{"compound": "lone Ru adatom on stepped Au(111) at the B step (triangular microfacet)", "method": "transition-state theory on PBEsol with r2SCAN+rVV10's prefactor", "remark": "the same calculation in r2SCAN+rVV10 missed its lab check on barriers; the adatom is metastable, as it's lower once it enters or rearranges the surface", "rate constant k(25 °C) per path for descent of the step by hopping [s⁻¹]": 330, "rate constant k(100 °C) per path for descent of the step by hopping [s⁻¹]": 31000, "rate constant k(250 °C) per path for descent of the step by hopping [s⁻¹]": 5.5e+06, "rate constant k(400 °C) per path for descent of the step by hopping [s⁻¹]": 9.8e+07}
{"compound": "lone In adatom on stepped Al(111) at the B step (triangular microfacet)", "method": "transition-state theory on r2SCAN+rVV10", "remark": "this method missed its lab check on barriers; only a scale, as the barrier is under 3 kT", "rate constant k(400 °C) per path for descent of the step by hopping [s⁻¹]": 4.6e+10}
{"compound": "a single Ru adatom at a B step (with a triangular microfacet) of Re(0001)", "method": "transition-state theory on RPBE with r2SCAN+rVV10's prefactor", "remark": "the same calculation in r2SCAN+rVV10 missed its lab check on barriers", "rate constant k(25 °C) per path for descent of the step by hopping [s⁻¹]": 33, "rate constant k(100 °C) per path for descent of the step by hopping [s⁻¹]": 5400, "rate constant k(250 °C) per path for descent of the step by hopping [s⁻¹]": 1.8e+06, "rate constant k(400 °C) per path for descent of the step by hopping [s⁻¹]": 4.6e+07}
{"compound": "a single Sb adatom at a B step (with a triangular microfacet) of Pt(111)", "method": "transition-state theory on RPBE with PBEsol's prefactor", "remark": "the same calculation in r2SCAN+rVV10 missed its lab check on barriers; the program warned about an electronic state", "rate constant k(25 °C) per path for descent of the step by hopping [s⁻¹]": 250, "rate constant k(100 °C) per path for descent of the step by hopping [s⁻¹]": 25000, "rate constant k(250 °C) per path for descent of the step by hopping [s⁻¹]": 4.7e+06, "rate constant k(400 °C) per path for descent of the step by hopping [s⁻¹]": 8.6e+07}